Computed values

Calculations on α-cristobalite SiO2(101) with 4.9 × 10^14 cm⁻² single silanols, after adsorbing 4.9 × 10^14 cm⁻² HF (surface area of 1.63 nm² per cell) with r2SCAN+rVV10 yield a mean Bader charge per added hydrogen atom bonded to 1 O of 0.64 e and a r(H-O), average bond length for added H atoms bonded to 1 O of 0.994 Å. With r2SCAN+rVV10, we obtain for initially bare Cu(110), after adsorbing 1.4 I per nm² (0.72 nm² cell) a mean Bader charge per added iodine atom bonded to 4 Cu of -0.34 e and a r(I-Cu), average bond length for added I atoms bonded to 4 Cu of 2.788 Å. With r2SCAN+rVV10, we obtain for AlN(10-10), with one NH2 on each top Al and one H on each top N, after adsorbing 1.1 HCl per nm² (0.93 nm² cell) a mean Bader charge (added Cl held by hydrogen bonds alone) of -0.79 e. Calculations on HCl-covered Ge(100), 0.8 molecules/nm² adsorbed on the clean p(2×2) buckled-dimer reconstruction (surface area of 1.28 nm² per cell) with r2SCAN+rVV10 yield a mean Bader charge per added chlorine atom bonded to 1 Ge of -0.57 e and a r(Cl-Ge), average bond length for added Cl atoms bonded to 1 Ge of 2.190 Å. With r2SCAN+rVV10, we obtain for initially bare m-HfO2(-111) after adsorption of 10.7 HF/nm² (surface area of 1.31 nm² per cell) (remark: a rebuilt layer, which a real surface needn't reach) a mean Bader charge per added hydrogen atom bonded to 1 O of 0.65 e and a r(H-O), average bond length for added H atoms bonded to 1 O of 0.985 Å. With r2SCAN+rVV10, we obtain for initially clean Al(111) after adsorption of 3.6 S atoms per nm² (surface area of 0.83 nm² per cell) a mean atoms-in-molecules (AIM) charge on added S attached to 3 Al in an fcc hollow of -1.65 e and an average S-Al bond length for added S at an fcc hollow site bonded to 3 Al of 2.327 Å. Calculations on Si(110), with one H on each top Si atom, after adsorbing 2.4 HF per nm² (1.25 nm² cell) with r2SCAN+rVV10 (remark: a rebuilt layer, which a real surface needn't reach) yield a mean Bader charge per added fluorine atom bonded to 1 Si of -0.87 e and a r(F-Si), average bond length for added F atoms bonded to 1 Si of 1.582 Å. With r2SCAN+rVV10, we obtain for Si0.5Ge0.5(100)-(2×1), with one H on each dimer atom, after replacing 6.5 H per nm² by Br (1.23 nm² cell) (remark: one random arrangement of the alloy) a mean Bader charge per added bromine atom bonded to 1 Ge of -0.43 e and a r(Br-Ge), average bond length for added Br atoms bonded to 1 Ge of 2.314 Å.